DFT results

| Formula | Symmetry | Theory | Drude plasma energy ħΩ_p [eV] | Root-mean-square Fermi velocity [×10⁵ m/s] | λ × ρ_0 [×10⁻¹⁶ Ω m²] | Minimum unscreened plasma frequency [eV] | ħω_p (max) [eV] | Best-axis ρλ [×10⁻¹⁶ Ω m²] |
|---|---|---|---|---|---|---|---|---|
| orthorhombic intermetallic MnCu5Zn6 | Immm, no. 71 | r2SCAN | 6.86 | 8.87 | 10.4 | 6.48 | 7.23 | 9.45 |
| CaAu2ZnAl2 | P-3m1 | r2SCAN | 6.27 | 10.3 | 13.6 | 2.99 | 7.38 | 10.2 |
| monoclinic vanadium chromium arsenide V2CrAs4 | C2/m, no. 12 | r2SCAN | 2.80 | 3.51 | 23.9 | 2.56 | 3.05 | 20.1 |
| tetragonal intermetallic Rh2TaGa | I4/mmm, no. 139 | r2SCAN | 3.00 | 4.16 | 28.2 | 1.87 | 4.47 | 14.8 |
| Sc6SbSe3 | P21/m | r2SCAN | 1.64 | 1.96 | 38.9 | 1.33 | 2.04 | 27.5 |
| monoclinic strontium palladium germanide Sr2PdGe2 | C2/m, no. 12 | r2SCAN | 2.70 | 3.83 | 29.1 | 1.15 | 3.55 | 17.8 |
| tetragonal intermetallic LaScRu | P4/nmm, no. 129 | r2SCAN | 2.79 | 3.20 | 21.4 | 2.51 | 2.92 | 19.5 |
| orthorhombic thulium iron germanide Tm3Fe4Ge4 | Immm, no. 71 | r2SCAN | 1.72 | 1.84 | 33.8 | 1.36 | 2.04 | 26.4 |
| tetragonal intermetallic Nb5GaSn2 | I4/mcm, no. 140 | r2SCAN | 2.81 | 3.13 | 22.0 | 2.37 | 3.54 | 15.8 |
| triclinic nickel rhodium selenide Ni2RhSe4 | P-1, no. 2 | r2SCAN | 2.77 | 3.30 | 23.1 | 2.37 | 3.00 | 19.6 |
| tetragonal intermetallic NbPt2Zn | P4/mmm, no. 123 | r2SCAN | 5.71 | 7.67 | 12.5 | 5.69 | 5.76 | 12.3 |
| monoclinic scandium cobalt silicide ScCo2Si3 | C2/m, no. 12 | r2SCAN | 2.77 | 3.69 | 25.9 | 1.54 | 4.17 | 12.4 |